Calculated properties

[GGA-PBEsol] MgV₄₇N₂₄(0 2 1) surface (space group Cm): surface energy per unit area = 2.9 J/m2
[revTPSS] Pt₃Si (space group C2/m), aluminum in an interstitial position: binding energy Eb of one inserted Al atom = -1.63 eV, voltage for inserting one aluminum atom = -0.54 V, effective volume of one added aluminum atom = 22.1 Å^3, net spin moment change of the simulation cell after inserting one aluminum atom = 0.00 Bohr magnetons
[r2SCAN+rVV10] Gd₂Hf₂O₇ (space group Fd3̄m): maximum local moment m_max = 6.85 Bohr magnetons, spontaneous magnetization = 0.00 T, FM stabilisation energy against the most favourable competing order = -2 meV per magnetic atom
[r2SCAN meta-GGA] Bi₈CuIn₃Nb₄O₂₈ (space group P1): mean atomic volume = 14 A^3/atom
[r2SCAN meta-GGA] Ba₆Ga₇O₁₆(1 0 0) surface (space group I4̄3d) (remark: on the BaO2 side of (100), C next to Ba, H to O): r2SCAN dissociative adsorption energy of CH₄ (adjacent fragments) = 0.45 eV
[RPBE] HfMn₃(101̄0) surface (space group P3m1) (remark: on the Hf2Mn side of (10−10), next to Hf and Mn, at a higher saddle than the lowest, with the bond at 1.23 Å): N₂ dissociation TS energy (RPBE) = -0.249 eV
[r2SCAN+rVV10] GdI₃ (space group C2/m): mean atomic volume = 43 A^3/atom
[r2SCAN+rVV10] Cu₈Ge₃ (space group P2₁/m): bulk modulus B = 145 GPa
[r2SCANh] Mg₂SnSi(SO₄)₆ (space group R3): calculated minimum direct energy gap = 5.11 eV, calculated Eg^SOC = 5.10 eV, calculated density = 3.07 g/cm^3, signed distance to the hull of all other phases (positive above) = 0 meV atom⁻¹
[an optimally tuned hybrid (PBE-based)] WN₂ (space group P6₄22): short-range HFX fraction αSR (tuned) = 13.8 %, spread of the Wannier function used for tuning = 1.92 Å²
[r2SCAN+U] RbBrF₄ (space group I4/mcm): calculated minimum direct energy gap = 3.91 eV
[r2SCAN meta-GGA] CsCl-type ZrRh(2 1 0) surface: work function = 3.7 eV
[r2SCAN+rVV10] Cd3BeTe4 (space group P-43m): elongation of the Wulff polyhedron = 1, degree of flatness of the equilibrium particle shape = 1, dominant facet family's share of the equilibrium crystal shape (ECS) area = 98 %, surface energy weighted by Wulff facet area fractions = 0.392 J/m2, ΔEf (5 nm particle) = -0.373 eV/atom, Wadell sphericity of the Wulff polyhedron = 0.91
[r2SCAN meta-GGA] Zr₃Al₃C₅ (space group P6₃/mmc), hydrogen in an interstitial position: binding energy Eb of one inserted H atom = -0.83 eV, effective volume of one added hydrogen atom = 3.8 Å^3, net spin moment change of the simulation cell after inserting one hydrogen atom = 0.00 Bohr magnetons
[HSE06 hybrid DFT] calcite CaCO₃ (space group R3̄c): ΔEf = -2.4 eV/atom [observed: formation enthalpy = -1206.9 kJ/mol (298 K)]
[r2SCAN meta-GGA] TmAcO₃ (space group Pnma), neutral missing oxygen atom, O-rich chemical potentials: defect formation energy = 7.0 eV